tetragonal BaSr<sub>4</sub>O<sub>5</sub> in I4/m, No. 87 by r2SCAN+rVV10 -> magnetic moment 0.0 μB/atom
triclinic LiGeSeS in P1, No. 1 by r2SCAN+D4 -> magnetic moment 0.0 μB/atom
orthorhombic LaNd<sub>2</sub>Ir<sub>6</sub> in Imma, No. 74 by DFT (r2SCAN) -> density 15.53 g/cm³, energy above competing phases 2 meV/atom, states at Fermi level 0.36 per eV per atom
SrCaZr2O6 in R-3 by B3LYP -> magnetic moment 0.0 μB/atom
Hf2Ag2N in P-3m1 by DFT (r2SCAN) -> volume 17 Å³/atom
hexagonal Ir<sub>2</sub>Ga<sub>2</sub>Sn in P6<sub>3</sub>/mmc, No. 194 by DFT (r2SCAN) -> magnetic moment 0.0 μB/atom
BaSrCu2TeSeF2 in P4/nmm by hybrid DFT (HSE06) -> theoretical least direct gap 2.17 eV, density 5.94 g/cm³
Zn12Sn5Si7N24 in P1 by r2SCAN+rVV10 -> volume 11 Å³/atom
trigonal Ca<sub>10</sub>(O<sub>2</sub>)(PO<sub>4</sub>)<sub>6</sub>(0001) surface in P-3, No. 147 by DFT (r2SCAN) -> ionization potential 4.8 eV
ScNi2Pt9CuZn3 in Pmmm by DFT (r2SCAN) (remark: the magnetic order is undecided) -> magnetic moment 0.0 μB/atom
monoclinic Mn<sub>5</sub>Fe<sub>2</sub> in C2/m, No. 12 by DFT (r2SCAN) -> volume 13 Å³/atom
ZnInAlSnN4 in Pc by hybrid DFT (HSE06) -> theoretical band gap 2.1 eV
MnGe2O6 in P42/mnm by r2SCAN+U -> largest atomic moment 2.60 μB, magnetisation 0.42 T, lead of parallel spins over the best other order 1 meV per magnetic atom
tetragonal Mg<sub>4</sub>MnO<sub>4</sub>N in I4/mmm, No. 139 by r2SCAN+rVV10 -> volume 9 Å³/atom
rhombohedral Zr<sub>5</sub>Si<sub>2</sub>C<sub>2</sub>N<sub>6</sub> in R-3m, No. 166 by DFT (r2SCAN) -> volume 12 Å³/atom
RbLaZn2Sb2O in P4/nmm, (001) surface by r2SCAN+rVV10 -> work function 1.6 eV